Calculated properties

## TiPb in Cmcm, no. 63
r²SCAN results
lowest zone-center optical phonon frequency (negative if imaginary): 35.09 cm⁻¹

## OsPdP in F-43m, no. 216
HSE06 results
lowest zone-center optical phonon frequency (negative if imaginary): 228.2 cm⁻¹

## Sn3Si7 in I-4m2, no. 119, -0.5% (001) biaxial strain
r²SCAN results
lowest zone-center optical phonon frequency (negative if imaginary): 37.22 cm⁻¹

## zirconium titanate in C2, no. 5, +3% (001) biaxial strain
PBEsol results
lowest zone-center optical phonon frequency (negative if imaginary): 140.5 cm⁻¹